Computed values

Crystal; Space group; Functional; Remark; net magnetic moment μ [μ_B/atom]
ScMg4Ag3In2; P4/mmm, no. 123; DFT (r2SCAN); the magnetic order is undecided; 0.00